With r²SCAN, we obtain for the (111) surface plane of eta-Ti$_{4}$Cu$_{2}$O an E$_{surf}$ of 2.09 J/m².

Calculations on ZnAlON (space group Pmn21) with r²SCAN yield a D$_{calc}$ of 4.62 g/cm3, an energy above the lowest-energy combination of other phases of -6 meV per atom and an E$_{coh}$ per atom of 4.86 eV atom⁻¹.

With GGA-PBEsol, we obtain for PrSbTe (space group P4/nmm, #129) a formation energy of -1.21 eV atom⁻¹.

Calculations on Sn7GeO16 (space group Immm) with Boltzmann equation in r2SCAN yield a highest-to-lowest directional ratio of lattice thermal conductivity κ$_{l}$ at 300 K obtained by solving the BTE with r2SCAN force constants of 1.18, a κ$_{lat}$ along the lowest-conductivity axis (T = 300 K, BTE, r²SCAN) of 24.66 W/mK, a mean relative phonon linewidth at 300 K (BTE, r2SCAN) of 0.90 % and an average lattice thermal conductivity at 300 K from the Boltzmann transport equation with r2SCAN of 26.36 W/mK.

With HSE, we obtain for AgGa$_{2}$AsTe$_{2}$ (space group I-4m2, #119) a calculated smallest direct band-gap energy E$_{g}$,dir of 0.73 eV.

With r²SCAN, we obtain for Ti$_{4}$SiN$_{2}$ (space group Cmcm, #63) a width of the photon-energy range with indefinite permittivity of 0.00 eV, a chroma √(a*² + b*²) of 8, a lightness L* of 77, an a* value of 1, a CIELAB yellow-blue coordinate b* of 8 and a minimum principal-axis plasma energy ħω_p,min of 2.06 eV.

With HSE, we obtain for Sr$_{2}$Zn$_{3}$As$_{2}$O$_{2}$ (space group I4/mmm, #139) a hole Fermi surface complexity factor (HSE06) of 1.9, a minimum effective mass of holes over all directions at the HSE06 level of 0.35 m0, a HSE06-calculated hole mass m$_{h}$ along the highest-mass direction of 10.14 m0, a minimum vertical separation between the two highest valence bands near the VBM (HSE06) of 0.17 eV, an assured HSE06 complexity factor for holes of 1.9 and an assured m*$_{DOS}$,h (HSE06) of 0.78 m0.

With r²SCAN, we obtain for DyGa$_{3}$ (space group R-3m, #166) a bulk modulus B$_{0}$ of 78 GPa.